Formula & Symmetry & Theory & V/N [A^3/atom] \\
\hline
Cu$_{2}$CdSiTe$_{4}$ & No. 42 & HSE06 & 28.2 \\
monoclinic Al₂TeSSe & Cc, no. 9 & r²SCAN & 28.7 \\
calcium pyrovanadate & No. 12 & MACE-MPA-0 (machine-learned potential) & 15.5 \\
Ti$_{2}$In$_{5}$ & No. 127 & r2SCAN+rVV10 & 21.2 \\
BaAgAlGaSn & No. 5 & GGA-PBEsol & 24.2 \\
NbCo$_{3}$NiAg & No. 160 & LDA & 11.8 \\
SrRhBi & No. 11 & PET-MAD-S 1.6 (machine-learned potential) & 30.2 \\
ordered Ba$_{0.5}$Sr$_{2.5}$Pd$_{2}$Cd$_{2}$ & No. 5 & PET-OMat-S (machine-learned potential) & 30.6 \\
Sr$_{2}$LaSc$_{3}$Sn$_{2}$O$_{12}$ & No. 146 & MACE-MPA-0 (machine-learned potential) & 13.5 \\
Ti$_{2}$Mo$_{2}$N$_{3}$ & No. 139 & SevenNet-l3i5 (machine-learned potential) & 10.9 \\
Li$_{2}$TlCl$_{3}$ & No. 115 & HSE06 & 23.5 \\
TiPtAl$_{5}$ & No. 123 & r²SCAN & 16.3 \\
ordered MgHf$_{1.5}$Ti$_{0.5}$O$_{5}$ & No. 8 & SevenNet-0 (machine-learned potential) & 13.1 \\
CdGeN2 & Pna21 & r²SCAN & 13.1 \\
ordered Ta$_{0.25}$Nb$_{0.75}$Zn & No. 107 & r²SCAN & 16.7 \\
VWIr$_{2}$ & No. 74 & r²SCAN & 14.4 \\